| formula | space group | case | method | remark | result | expt. |
|---|---|---|---|---|---|---|
| Pb4Se5Sn | R-3m, no. 166 | (11-20) facet, thickness t = 4.4 Å | LDA | doubtful: it includes the strain energy of another functional's geometry | surface energy γ 0.32 J m-2 | - |
| CdGa2O6Sn | P-3m1, no. 164 | - | revPBE | - | calculated energy of the lowest unoccupied state relative to the highest occupied state 0.000 eV | - |
| Pt3PdSi4 | Pm | neutral Pd vacancy, 32-atom cell | r²SCAN+SOC | - | mean density of states in a window of roughly ±0.4 eV centred on E_F 0.249 states/eV per atom | - |
| GaAl2P2As | Imm2 | - | PBE | - | V/N 21.7 Å3/atom | - |
| Cl6Mg2Zn | - | point defect Se_Cl (next to 1 Mg and 2 Zn) in a sheet, 1 out of 18 | PBE | - | substitutional energy 2.70 eV | - |
| Bi2Te3 | R-3m, no. 166 | nanosheet, 1-layer-thick film | PBEsol+D3(BJ) | - | ionization energy 5.33 eV | Bi2Te3 (R-3m): ionisation energy = 5.3 eV (photoemission threshold) |
| Cd2SeTe4Zn3 | Cm, no. 8 | neutral point defect Zn_Cd (next to 3 Se and 1 Te), 30-site supercell, all Δμ = 0 relative to the elemental phases | LDA | doubtful: it includes the strain energy of another functional's geometry | defect formation enthalpy ΔH_f 0.01 eV | - |
| AgAu2 | P-3m1, no. 164 | (0001) facet, thickness t = 14.1 Å | PBEsol+D3(BJ) | - | mean density of states in a window of roughly ±0.2 eV centred on E_F 0.276 states/eV per atom | - |